First-principles data

ωB97M-V//r2SCAN+rVV10 with a CCSD(T) cluster correction predicts that the etch step (*Si)2(*SiH)SiF + HCl(g) → (*Si)2SiClF + *SiH2 (HCl breaking the Si-Si dimer bond) on Si(100)-(2×1), with one H on each dimer atom (1.18 nm² cell) (remark: r2SCAN+rVV10 missed its lab check on barriers) has an intrinsic activation energy (relative to the adsorbed reactant) of 1.63 eV, an energy of the transition state relative to the isolated reactants of 1.40 eV, a reverse barrier of 2.53 eV and a largest cumulative energy rise between any state and a later one on the reaction pathway of 1.63 eV.

HSE06-D3(BJ)//r2SCAN+rVV10 predicts that the reaction SiH2* → SiH* + H* (decomposition of an adsorbed fragment; the group's H moves to a surface Ge atom that is bonded to its site) bridging neighbouring atoms of two dimers in one row (Si and Si) on otherwise clean pseudomorphic Si₀.₅Ge₀.₅(001)-2×1 on Si (−2.0% in-plane strain) (lateral cell area of 2.36 nm²) (remark: r2SCAN+rVV10 missed its lab check on barriers; one random arrangement of the alloy; the reference surface relaxed to a lower form) has an energy barrier of 1.22 eV and a reverse barrier of 0.66 eV.

r2SCAN+rVV10 predicts that the reaction O-H* + Ru(dmbd)(CO)3 → O-Ru(CO)3(dmbd·H)* (Ru(dmbd)(CO)3 = tricarbonyl(2,3-dimethylbutadiene)ruthenium) on β-Si₃N₄(0001) with surface group densities of 6.0 nm⁻² (OH) and 6.0 nm⁻² (NH) (slab cell with a surface area of 1.50 nm²) (remark: this method missed its lab check on barriers; the saddle may be that of another motion; the slab has a lower form) has an Ea from the adsorbed state of 1.23 eV and an apparent barrier (transition state vs. separated reactants) of 0.54 eV.

r2SCAN+rVV10 gives the reaction O-H* + Mo(NtBu)2(NMe2)2 → O-Mo(NtBu)(NHtBu)(NMe2)2* (Mo(NtBu)2(NMe2)2 = bis(tert-butylimido)bis(dimethylamido)molybdenum) on amorphous Al₂O₃ surface with an OH density of 7.2 nm⁻² (slab cell with a surface area of 2.22 nm²) (remark: this method missed its lab check on barriers; a lower path may exist; a proton moves first, over the path's highest saddle; includes a surface proton's move; one patch of a glass that a learned potential made; the slab has a lower form) an Ea from the adsorbed state of 0.01 eV.

optB88-vdW//r2SCAN+rVV10 predicts that the reaction RuO4 → RuO3* + O* on Ru(0001)-(2×2)-O (0.25 ML, hcp sites) (slab cell with a surface area of 1.01 nm²) (remark: r2SCAN+rVV10 missed its lab check on barriers; a lower, reacted state exists; its electronic state is in doubt) has an Ea from the adsorbed state of 0.32 eV.

r2SCAN+rVV10 gives the reaction O-H* + Sn(NMe2)4 → O-Sn(NMe2)3* + HNMe2 (first ligand exchange) on hydroxylated monoclinic HfO2(-111), with 2.3 terminal OH and 2.3 bridging OH per nm² (1.31 nm² cell) (remark: this method missed its lab check on barriers) an activation barrier from the adsorbed state of 0.06 eV, an apparent activation energy (TS relative to the separated reactants) of -2.33 eV, a barrier for the back reaction of the adsorbed products of 0.84 eV and an overall kinetic barrier for reaction and desorption (largest cumulative climb between any state and a later one) of 0.65 eV.

HSE06-D3(BJ)//r2SCAN+rVV10 with a CCSD(T) cluster correction predicts that the etch step (*O)3SiF + FNO(g) → (*O)2SiF2 + *ONO (FNO breaking the Si-O back bond) on OH-terminated amorphous SiO₂ (4.1 OH nm⁻²) (site: Si, initial bonds: F 1.58 Å, O 1.60 Å, O 1.61 Å, O 1.63 Å, bond broken: 1.60 Å, cell area: 1.45 nm²) (remark: r2SCAN+rVV10 missed its lab check on barriers; a lower path may exist; one patch of a glass that a learned potential made; one site of one small amorphous model; the reference surface relaxed to a lower form; the surface is metastable, as it has a lower form) has an energy barrier from the adsorbed reactants to the transition state of 0.56 eV, an E(TS) − E(separated reactants) of 0.16 eV, a reverse barrier of 0.11 eV and an overall forward barrier (maximum energy rise between any two states in reaction order) of 0.56 eV.

r2SCAN+rVV10 gives the reaction MoO2Cl2 → MoO2Cl* + Cl* (dissociative adsorption) on unterminated amorphous InGaZnO₄ (lateral cell size 1.16 nm²) (remark: this method missed its lab check on barriers; one patch of a glass that a learned potential made) an Ea (from the adsorbed state) of 0.78 eV, a ΔE‡ relative to separated reactants of -2.32 eV and a reverse barrier of 0.13 eV.

rev-vdW-DF2//r2SCAN+rVV10 gives the reaction Si2H6(g) → SiH3* + SiH3* (dissociative adsorption; SiH3 goes to the Ge adatom and SiH3 to the Ge rest atom) at an adatom and the nearest rest atom (bare Ge and bare Ge) on clean Ge(111)-2×2 adatom surface (lateral cell area of 1.66 nm²) (remark: r2SCAN+rVV10 missed its lab check on barriers) an activation barrier from the adsorbed state of 0.90 eV, an apparent activation energy (TS relative to the separated reactants) of 0.55 eV, a reverse barrier of 1.52 eV and a max(Ej − Ei) over all states i and later states j of the reaction path of 0.90 eV.

rev-vdW-DF2//r2SCAN+rVV10 gives the reaction Si-H* + MoOCl4 → Si-MoOCl3* + HCl on H-passivated 4H-SiC(0001) with one H atom per top-layer Si (slab cell with a surface area of 0.98 nm²) (remark: r2SCAN+rVV10 missed its lab check on barriers; a lower path may exist; a spin crossing wasn't calculated; an electron probably moves on adsorption; on the hexagonally stacked one of this polytype's two terraces) an Ea from the adsorbed state of 2.50 eV.

ωB97M-V//r2SCAN+rVV10 predicts that the reaction Si(nPr)(OMe)3 → Si(nPr)(OMe)2* + OMe* (Si(nPr)(OMe)3 = trimethoxy(propyl)silane) on hydroxylated monoclinic ZrO₂(1̄11) with 4.5 bridging OH nm⁻² (slab cell with a surface area of 1.33 nm²) (remark: r2SCAN+rVV10 missed its lab check on barriers; includes a rearrangement of the surface) has an Ea from the adsorbed state of 0.56 eV.

RPBE//r2SCAN+rVV10 gives the reaction C7H5O* + H2 → benzaldehyde + H* at a full inhibitor layer of benzaldehyde (bound by benzaldehyde → C7H5O* + ½ H2; 2.0 per nm²) on clean W(110) surface (slab cell with a surface area of 1.48 nm²) (remark: r2SCAN+rVV10 missed its lab check on layers' densities and losses; a lower path may exist) an Ea from the adsorbed state of 0.78 eV, an apparent barrier (transition state vs. separated reactants) of 0.90 eV and a largest local barrier along the path, from an on-path minimum of 0.86 eV.

HSE06-D3(BJ)//r2SCAN+rVV10 gives the reaction SiH4(g) → SiH3* + H* (dissociative adsorption; SiH3 goes to the As atom and H to the Si atom) at the two atoms of one dimer (bare Si and bare As) on clean Si(001)-2x1 (lateral cell area of 2.36 nm²) (remark: r2SCAN+rVV10 missed its lab check on barriers; its electronic state is in doubt) an activation barrier from the adsorbed state of 0.33 eV, an apparent activation energy (TS relative to the separated reactants) of 0.25 eV, a reverse barrier of 1.63 eV and a max(Ej − Ei) over all states i and later states j of the reaction path of 0.33 eV.

r2SCAN on r2SCAN+rVV10 geometries predicts that the reaction Si-CH3 + HF → Si-F + CH4 of one molecule with one Si-CH3 bond in Si₂₇C₁₈O₄₅H₅₄ model of porous organosilicate glass (SiCOH) with two methyls for every three silicon atoms (bond with the minimum transition-state energy among those sampled) (remark: barely checked against measurements; the glass is a bond-switching model; probably about 0.2 eV too low, to judge by coupled cluster on molecules) has an energy barrier relative to the most stable pre-reaction complex at the bond of 1.76 eV.

RPBE//r2SCAN+rVV10 gives the reaction EtOH → OEt* + H* (by O-H scission; EtOH = ethanol) on bare Cu(111) (0.88 nm² cell) (remark: r2SCAN+rVV10 missed its lab check on barriers) an Ea from the adsorbed state of 1.33 eV and an apparent barrier (transition state vs. separated reactants) of 1.54 eV.

RPBE//r2SCAN+rVV10 gives the etch step *MgF + HF(g) → *MgF-F + H (on 1 O) (HF splitting its H-F bond; once the site has reacted with 1 HF) on clean (100) facet of MgO (1.41 nm² slab model) (remark: not checked against measurements; a lower path may exist; the saddle may be that of another motion) an energy barrier from the adsorbed reactants to the transition state of 0.59 eV and an E(TS) − E(separated reactants) of -0.37 eV.

HSE06-D3(BJ)//r2SCAN+rVV10 gives the reaction O-H* + AlMe2(OiPr) → O-AlMe(OiPr)* + CH4 (first ligand exchange) on hydroxyl-terminated hexagonal La₂O₃(0001) with a surface OH density of 10.0 nm⁻² (lateral cell area of 1.20 nm²) (remark: r2SCAN+rVV10 missed its lab check on barriers; a higher saddle may lie on the way) an activation barrier from the adsorbed state of 0.89 eV, an apparent activation energy (TS relative to the separated reactants) of -2.24 eV and a barrier for the back reaction of the adsorbed products of 1.74 eV.